Computed values

At the transition-state theory on ωB97M-V//r2SCAN+rVV10 with a CCSD(T) cluster correction level, the etch step (*O)2SiF2 + H2O(g) → (*O)SiF2(OH) + *OH (H2O breaking the Si-O back bond; once the site has reacted with 1 HF) on amorphous SiO2 surface bearing 4.1 OH per square nanometre (site with one Si atom initially bonded to two F (1.57, 1.57 Å) and two O (1.61, 1.61 Å), 1.45 nm² surface cell) (remark: r2SCAN+rVV10 missed its lab check on barriers; a higher saddle may lie on the way; one patch of a glass that a learned potential made; one site of one small amorphous model; the surface is metastable, as it has a lower form) shows a log10 of the pseudo-first-order rate constant in s⁻¹ per free site, from the gas at 1 Torr and 250 °C of -7.9, a log10 of the pseudo-first-order rate constant in s⁻¹ per free site, from the gas at 1 Torr and 600 °C of -3.9, a base-10 logarithm of the forward rate constant in s⁻¹ at 25 °C, with the adsorbed state as the initial state of -15.4, a base-10 logarithm of the forward rate constant in s⁻¹ at 250 °C, with the adsorbed state as the initial state of -3.5 and a base-10 logarithm of the forward rate constant in s⁻¹ at 600 °C, with the adsorbed state as the initial state of 2.9.
At the r2SCAN ΔSCF on r2SCAN+rVV10 geometries level, a C atom (in CH3; bonded to 3 H, and to 3 Rh of the surface) of reacted ZnMe2 (split into CH3Zn (on Rh) and CH3 (on Rh)) on bare Rh(111) (coverage 1.01 per nm²) (remark: not checked against measurements; other products may be lower) shows a core-level C 1s binding-energy shift (relative to C bonded to 3 H and Zn in gaseous ZnMe2, after adding the adsorbate-free surface's work function) of -0.41 eV, an initial-state part of the C 1s shift (relative to C bonded to 3 H and Zn in gaseous ZnMe2, after adding the adsorbate-free surface's work function) of 2.86 eV and a final-state (screening) part of the C 1s shift (relative to C bonded to 3 H and Zn in gaseous ZnMe2, after adding the adsorbate-free surface's work function) of -3.27 eV.
At the scalar-relativistic r2SCAN level, a single gas-phase pair of neutral Cd and Sb atoms (lowest electronic state found, unrestricted calculation) shows a number of unpaired electrons (nα − nβ) at r = 1.5 Å of 1, a number of unpaired electrons (nα − nβ) at r = 1.6 Å of 1, a number of unpaired electrons (nα − nβ) at r = 1.8 Å of 1, a number of unpaired electrons (nα − nβ) at r = 2 Å of 1, a number of unpaired electrons (nα − nβ) at r = 2.2 Å of 1 and a number of unpaired electrons (nα − nβ) at r = 2.4 Å of 1.
At the ωB97M-V//r2SCAN+rVV10 level, hexafluorobutadiene adsorbed on Si(110), with one H on each top Si atom (undissociated, 0.80 molecules/nm²) (remark: not checked against measurements) shows an energy of adsorption, negative when adsorption is favorable of -0.36 eV.
At the harmonic transition-state theory on RPBE//rev-vdW-DF2 level, the reaction AlH* → Al* + H* on W(110) shows a log10 of the forward rate constant in s⁻¹ at 200 °C of 12.6, a log10 of the forward rate constant in s⁻¹ at 300 °C of 12.6, a log10 of the forward rate constant in s⁻¹ at 400 °C of 12.7 and a lg(k_rev/s⁻¹) at 300 °C, site-normalised, unit coverages of 10.0.
According to HSE06 on r2SCAN geometries, an H atom (neighbours Zn at 1.79 Å (which has 4 O), In at 1.86 Å (5 O); nearest O at 2.46 and 2.53 Å) at interstitial H (charge -1; as H on metal; nearest metals Zn at 1.8 Å, In at 1.9 Å, Zn at 2.5 Å, In at 3.4 Å and Zn at 3.5 Å) in melt-quenched amorphous InGaZnO4 (quench rate 3 K/ps) (remark: such values missed their lab check, which had only other elements; a learned potential made the glass; usually not the lowest form at this charge; includes a lasting rearrangement of the glass; the sign means little, as η is near 1) has a ²H quadrupole coupling C_Q (eQV_zz/h) of 0.037 MHz and a quadrupolar asymmetry parameter ηQ of 0.95.
According to r2SCAN+rVV10//rev-vdW-DF2, the reaction cyclo[CH2CH2CHCHCH]* → CpH* + H* on Ru(10-15) (remark: not checked against measurements) has an energy of reaction with all species adsorbed separately of -0.56 eV.
According to a collision-limit estimate on ωB97M(2)//PBE0-D3(BJ), the gas-phase reaction NbCl2 → NbCl + Cl (remark: not checked against measurements) has an upper-bound log10 k(p→∞) at 200 °C, with k in s⁻¹ of -39.2, an upper-bound log10 k(p→∞) at 300 °C, with k in s⁻¹ of -29.6 and an upper-bound log10 k(p→∞) at 400 °C, with k in s⁻¹ of -22.7.
According to r²SCAN, a free-standing 0.62 nm thick (111) film of nickel disilicide in Fm-3m, no. 225 (slab of 6 atomic layers cleaved to leave Si 0.78 Å above the underlying Ni plane on each face, upper face carrying an ordered array of 8 O adatoms per nm²) has an O height above the topmost atom of the film of 1.02 Å and a shortest O(ads)–Si interatomic distance of 1.59 Å.
At the RPBE-D3//r2SCAN+rVV10 level, AlMe2(OiPr) adsorbed on fluorinated monoclinic HfO2(001), with 7.6 bridging F per nm² (undissociated, 0.95 molecules/nm²) (remark: not checked against measurements; one of several forms of this termination; counts from the monomer, though the vapour can be largely dimers; the surface is metastable, as it has a lower form) shows an energy of adsorption, negative when adsorption is favorable of -2.34 eV.
At the PBE0-D3(BJ) level, the gas-phase reaction Mo(NtBu)2I2 → Mo(NtBu)2I + I shows a r(Mo-I), leaving ligand, reactant geometry of 2.642 Å, a total Wiberg-Mayer bond index to the leaving ligand of 0.81, a relaxed bond force constant k_relaxed for the bond that dissociates of 165 N/m, a Bader charge of the leaving ligand in the reactant of -0.45 e and an electronic dissociation energy to unrelaxed fragments of 339 kJ/mol.
According to r2SCAN-D4//ωB97X-D3(BJ), the gas-phase dissociative electron attachment e⁻ + TiH3 → TiH2 + H⁻ (remark: not checked against measurements) has a thermodynamic energy threshold E_thr at 0 K of 1.85 eV.